Crystal  Case  Method  Remark  Result
amorphous Si$_{3}$N$_{4}$ surface with 4.3 NH$_{2}$ nm⁻² and 4.3 NH nm⁻²  bis(ethylcyclopentadienyl)ruthenium adsorbed on a full inhibitor layer of dichlorodimethylsilane (bound by SiMe2Cl2 + H* → SiC2H6Cl* + HCl; 2.6 per nm²), A = 1.16 nm², P = 10 Pa  transition-state theory on rev-vdW-DF2//r2SCAN+rVV10  not checked against measurements; one patch of a glass that a learned potential made; the slab has a lower form; with estimated vibrations  log₁₀ of the equilibrium fractional surface coverage of the undissociated molecule at 250 °C, reactions excluded -7.9
amorphous SiO2 with one OH group to six Si (modelled as Si36O75H6)  reaction Si-OH + HCl → Si-Cl + H2O of one molecule with one Si-OH bond, at one 1.61 Å bond picked for a low transition state, with the attacked Si bonded to 4 O, and the leaving O to 1 H and 1 Si at an angle of 125° to the bond  r2SCAN+rVV10  not checked against measurements; the glass is a bond-switching model  pre-reactive complex energy relative to the separated reactants (free molecule and empty glass) -0.32 eV
low-density amorphous structure of InGaZnO$_{4}$ at 5.53 grams per cubic centimetre  O atom (neighbours Ga at 1.89 Å (which has 5 O), Zn at 1.94 Å (4 O), Zn at 1.95 Å (4 O); 2.92 Å from the defect) at interstitial H (charge -1; as H on metal; nearest metals Zn at 1.6 Å, Zn at 1.7 Å, In at 2.3 Å, Ga at 3.3 Å and Zn at 3.5 Å)  HSE06 ΔSCF on r2SCAN geometries  not checked against measurements; a learned potential made the glass; usually not the lowest form at this charge; without the cell's charged background, about 0.2 eV higher per unit of positive charge  core-electron binding energy shift ΔCEBE of O 1s from the O mean in the defect-free film -0.41 eV
bare (0001) surface of α-Al$_{2}$O$_{3}$  surface Al atom (bonded to 6 O; 0.6 Å below the adsorbate-free surface's top heavy atom) beside intact adsorbed AlEt3, adsorbate coverage of 0.73 per nm²  HSE06 ΔSCF on r2SCAN+rVV10 geometries  its lab check passed, but had no case like this; its calibration, in a metal, may not carry over; at best metastable, as a reacted form is lower  Al 2p3/2 BE (vs. E$_{vac}$ of the adsorbate-free surface, one-point calibration to experiment) 78.62 eV